Calculated properties

- tetragonal Ca2InTaO6 (calcium indium tantalum oxide) (P4/mmm, no. 123): r2SCAN+rVV10 mean atomic volume 13.2 Å3/atom
- SnGe3Te4 (Pm), +2% biaxial strain in the (001) plane: rev-vdW-DF2 strain energy Es 5.047 meV per atom, mean biaxial stress (tension positive) 1.416 GPa